formula, symmetry, case, functional, free-carrier plasma frequency ωp [eV]
ordered Na0.5Li2.5Sn, R3m, -, "r2SCAN, from the optical spectrum", 4.36
strontium thallium hydride (Sr3Tl2H2), I4/mmm, "wavelength: 633, thickness: 10", "r2SCAN+rVV10, from the optical spectrum", 4.53
platinum germanide (PtGe), P63/mmc, -, "r2SCAN, from the optical spectrum", 7.52
beryllium aluminum boride (Be2AlB2), I4/mmm, -, "r2SCAN, from the optical spectrum", 8.26
strontium platinum nitride (SrPtN), P42/mmc, -, "r2SCAN, from the optical spectrum", 4.71
PtZnSn intermetallic, F-43m, "wavelength: 633, thickness: 10", "PBEsol, from the optical spectrum", 7.94
Li2MgCd2Ga intermetallic, Pmma, "wavelength: 250, thickness: 10", "PBEsol, from the optical spectrum", 6.52
ZrTi3C2F4, Pm, -, "r2SCAN+rVV10, from the optical spectrum", 3.69
yttrium silver silicide (Y3Ag4Si4), Immm, -, "r2SCAN, from the optical spectrum", 2.95
HfMo2 intermetallic, P63/mmc, -, "r2SCAN, from the optical spectrum", 4.34
Na2InSn intermetallic, Pmmm, -, "r2SCAN+rVV10, from the optical spectrum", 7.45
zinc fluoride (Zn3F7), Pmmm, -, "r2SCAN+rVV10, from the optical spectrum", 2.25
platinum nickel germanide (Pt2NiGe), I4/mcm, -, "r2SCAN, from the optical spectrum", 1.75
NaLiAu, Pnma, -, "r2SCAN, from the optical spectrum", 3.91
SrNiIn4, Cmcm, -, "r2SCAN+rVV10, from the optical spectrum", 4.97
CaBC5, Amm2, -, "r2SCAN, from the optical spectrum", 4.44